Computed values

Compound; Space group; System; Method; Remark; Result
SrAg₂SiS₄; I222; using the BaAg₂SiS₄ cell parameters; r²SCAN; without LO-TO splitting; maximum zone-center phonon frequency (no LO-TO splitting) 499 1/cm
Ba₂PdPtH₈; C2/m; -; GGA-PBEsol; -; E_f -0.52 eV atom⁻¹
Mg₂ZnO₃; P3m1; pressure: 3 GPa; HSE; -; calculated band gap 3.69 eV
CuPbAsO₄; P1̄; (001)-plane biaxial strain: +1.5%, cell clamped out of plane; r²SCAN; -; static dielectric constant 13.6
RuW₂N₃; R32; -; SCAN; -; DOS within ~0.4 eV of E_F 0.490 states/eV per atom
MgAu₂Al; P4/mmm; -; GGA-PBEsol; -; volume per atom 16.5 Å^3/atom
Zn₃CdSTe₃; Cm; -; HSEsol+SOC; -; volume per atom 26.9 Å^3/atom
Sn2HfO4; P42/mbc; -; r²SCAN; -; "wavenumber of the lowest-lying optical phonon at the Brillouin zone centre (negative if imaginary) 51.23 1/cm; average high-frequency dielectric constant 4.945; polarization-averaged long-wavelength refractive index 2.224; optical anisotropy Δn (n_e − n_o) 0.081"
Ba4Zr3PbO12; Im-3m; +1.6% uniaxial strain along [111], other dimensions held; r2SCANh; -; "calculated smallest direct gap 3.627 eV; strain energy E_s 3.204 meV per atom; uniaxial stress σ (positive in tension) 4.237 GPa"
LiZrNO; P-6m2; -; GGA-PBEsol; -; "C13 63.97 GPa; C33 470.1 GPa; C44 95.04 GPa; Poisson's ratio from the Hill-averaged bulk and shear moduli 0.330"
LaCuSi₃; Fmm2; -; r²SCAN; -; volume per atom 17.8 Å^3/atom
Zr₄InB₂Se; P6̄m2; -; LDA; -; volume per atom 17.8 Å^3/atom